DFT results

Mg2H4MoWO10 (space group P1, triclinic) by PBE -> calculated E_gap 3.90 eV
In6Te3Se2S (space group Cm) by PBE+D3(BJ) (remark: doubtful: the gap is so narrow that the bands may be crossed or inverted) -> calculated E_gap 0.03 eV
GeSiC (space group P3m1, trigonal), (11-20)-oriented surface, 10.0 Å slab by PBE -> calculated E_gap 0.21 eV
gallium phosphide (GaP), (110)-oriented surface, 3.9 Å slab by GLLB-SC -> calculated E_gap 3.19 eV; vs experiment: bulk GaP (cubic, F-43m): band gap 2.26 eV (300 K)